With DFT-r2SCAN, we obtain for VYCa2O6 (P21/c, No. 14) an E_hull of 111 meV/atom, an atomization energy per atom of 6.19 eV per atom and a density of 4.28 g/cm³. With r2SCAN+U, we obtain for PdCuTeO6 (C2/c, No. 15) an E_hull of 15 meV/atom, a density of 6.53 g/cm³ and an E_form (SOC) of -0.844 eV per atom.